Computed values

Compound & Space group & System & Functional & Remark & Result \\
\hline
SiO$_2$/Si(111) & - & Si atom (bonded to 4 Si at 2.31 to 2.35 Å; 4.0 Å from the defect's centre; 4.2 Å into the Si from the interface) at a Si vacancy (charge -1; spin moment 1 μB; 0.9 Å into the Si from the interface) in a stack & HSE06 ΔSCF & atoms' shifts narrowly missed their lab check; one small model of the interface; the mean of any spin-split line; the carrier is trapped on other atoms nearby; the frozen core made Si's shifts 12% too large in test molecules; not converged with the cell's size & Si 2p BE shift vs. the same atom without the defect -0.54 eV \\
SiO$_2$ on Si$_{0.75}$Ge$_{0.25}$(001) pseudomorphic to Si & - & Si atom (bonded to 1 H at 1.66 Å, 3 Si at 2.32 to 2.33 Å and 1 Ge at 2.57 Å; bonded to the added H; 8.0 Å into the Si0.75Ge0.25 from the other interface) at interstitial H (charge -1; 8.9 Å into the Si0.75Ge0.25 from the interface) in a stack & PBEsol ΔSCF on HSE06 geometries & atoms' shifts narrowly missed their lab check; one small model of the interface; the alloy is an ordered stand-in; the frozen core made Si's shifts 12% too large in test molecules & Si 2p BE shift vs. the same atom without the defect -0.40 eV; contribution of initial-state effects to the silicon 2p XPS shift compared with the same atom without the defect -0.43 eV; final-state contribution to the Si 2p core-level shift relative to the same atom without the defect 0.03 eV \\
GaN capped with Si$_3$N$_4$ on its polar surfaces & - & Si atom (bonded to 3 N at 1.77 to 1.85 Å; 0.0 Å from the defect's centre; 5.2 Å into the amorphous Si3N4 from the interface at the N face (000-1) of GaN) at a Si dangling bond (backed by three N) (charge -1; 5.2 Å into the amorphous Si3N4 from the interface at the N face (000-1) of GaN) in a stack & PBEsol ΔSCF on HSE06 geometries & atoms' shifts narrowly missed their lab check; one small model of the interface; the frozen core made Si's shifts 12% too large in test molecules & Si 2p BE shift vs. the same atom without the defect -1.62 eV; contribution of initial-state effects to the silicon 2p XPS shift compared with the same atom without the defect -1.24 eV; final-state contribution to the Si 2p core-level shift relative to the same atom without the defect -0.38 eV \\
monoclinic HfO2(001) on amorphous SiO2 & - & Si atom (bonded to 4 O at 1.62 to 1.67 Å; 5.1 Å from the defect's centre; 0.6 Å into the amorphous SiO2 from the interface) at interstitial H (charge +1; 0.6 Å into the amorphous SiO2 from the interface) in a stack & r²SCAN ΔSCF on HSE06 geometries & atoms' shifts narrowly missed their lab check; one small model of the interface; the frozen core made Si's shifts 12% too large in test molecules & Si 2p BE shift vs. the same atom without the defect 0.29 eV \\
CuAu-I ordered InGaAs$_2$ & - & (Si$_{\mathrm{In}}$–Zn$_{\mathrm{Ga}}$) defect complex, In and Ga in alternate (001) planes (the real alloy is mostly random), charge 0, atom: Si with 4 As at 2.39 to 2.42 Å, part of the defect & PBEsol ΔSCF on r²SCAN geometries & such values missed their lab check; one k-point can split like atoms by about 0.3 eV; the frozen core may make Si's shifts 10 to 20% too large & ΔE$_B$(Si 2p) relative to Si_Ga (q = +1) -0.32 eV \\
heterostructure of SiO$_2$ on 4H-SiC with (1$\bar{1}$00) substrate orientation & - & Si atom (bonded to 3 C at 1.89 to 1.97 Å and 1 Si at 2.59 Å; 1.9 Å from the defect's centre; 1.9 Å into the 4H-SiC from the interface) at a C vacancy (charge -2; 3.7 Å into the 4H-SiC from the interface) in a stack & HSE06 ΔSCF & atoms' shifts narrowly missed their lab check; one small model of the interface; the frozen core made Si's shifts 12% too large in test molecules & ΔE$_B$(Si 2p) relative to the mean E$_B$ inside the 4H-SiC without the defect -1.92 eV \\
cubic Y$_2$O$_3$ & Ia$\bar{3}$ & (Ca$_{\mathrm{Y}}$–Si$_{\mathrm{Y}}$) defect complex, charge 0, on the Y site with 6 O at 2.25 to 2.33 Å, atom: Si with 4 O at 1.67 to 1.69 Å, part of the defect & r²SCAN ΔSCF & such values missed their lab check; the frozen core may make Si's shifts 10 to 20% too large & ΔE$_B$(Si 2p) relative to Si_Y (q = +1) -0.29 eV; initial-state contribution to the Si 2p core-level shift relative to substitutional Si on the Y site in charge state +1 -0.30 eV; final-state contribution to the Si 2p core-level shift relative to Si on the Y site in charge state +1 0.01 eV \\
Si$_4$O$_5$N$_2$/Si(001) & - & Si atom (bonded to 2 N at 1.84 to 1.85 Å and 2 Si at 2.35 to 2.54 Å; 1.5 Å from the defect's centre; 1.4 Å into the amorphous Si4O5N2 from the interface) at an N vacancy (charge +1; 1.6 Å into the amorphous Si4O5N2 from the interface) in a stack & PBEsol ΔSCF on HSE06 geometries & atoms' shifts narrowly missed their lab check; one small model of the interface; the frozen core made Si's shifts 12% too large in test molecules; includes this model's interface dipole & ΔBE(Si 2p) vs. the interior mean of defect-free Si 2.31 eV; initial-state contribution to the Si 2p core-level shift relative to the mean line position inside the defect-free Si 1.75 eV; Si 2p BE shift due to core-hole screening, relative to the mean line inside the Si in the absence of the defect 0.56 eV \\
rhombohedral LaAlO3 & R-3c & Si on Al's site next to interstitial H, charge 0, atom: Si with 6 O at 1.72 to 1.84 Å, part of the defect & PBEsol ΔSCF on r²SCAN geometries & such values missed their lab check; the frozen core may make Si's shifts 10 to 20% too large & ΔE$_B$(Si 2p) relative to Si_Al (q = +1) -0.33 eV \\
β-Si$_3$N$_4$ & - & Rh$_{\mathrm{i}}$, charge -3, atom: Si with 4 N at 1.82 to 1.93 Å and 1 Rh at 2.38 Å, 2.4 Å from the defect & HSE06 ΔSCF on r²SCAN geometries & such values missed their lab check; metastable, as the same atoms form a lower defect; the frozen core may make Si's shifts 10 to 20% too large & Si 2p binding energy shift with respect to the pristine bulk -2.39 eV \\
SiO$_2$/GaN(1$\bar{1}$00) interface & - & Si atom (bonded to 3 O at 1.59 to 1.85 Å and 1 Ga at 2.51 Å; 1.8 Å from the defect's centre; 0.9 Å into the amorphous SiO2 from the interface) at an N vacancy (charge +1; 0.6 Å into the GaN from the interface) in a stack & PBEsol ΔSCF on HSE06 geometries & atoms' shifts narrowly missed their lab check; one small model of the interface; atoms move off their sites; the frozen core made Si's shifts 12% too large in test molecules & Si 2p BE shift vs. the same atom without the defect 0.77 eV; contribution of initial-state effects to the silicon 2p XPS shift compared with the same atom without the defect 1.33 eV; final-state contribution to the Si 2p core-level shift relative to the same atom without the defect -0.56 eV \\
hexagonal La$_2$O$_3$ & - & (Si$_{\mathrm{La}}$–H$_{\mathrm{i}}$) defect complex, charge +2, atom: Si with 4 O at 1.65 to 1.67 Å, part of the defect & PBEsol ΔSCF on r²SCAN geometries & such values missed their lab check; the frozen core may make Si's shifts 10 to 20% too large & ΔE$_B$(Si 2p) relative to Si_La (q = +1) 0.11 eV \\